Simulation summary

Formula  Symmetry  Theory  Formation energy [eV/atom]  lab value
Sn2Sb2Se5  Cm, no. 8  PET-OMat-S (machine-learned potential)  -0.31  Sn2Sb2Se5 (phase not stated): formation enthalpy -0.3899 eV/atom (298 K, EMF)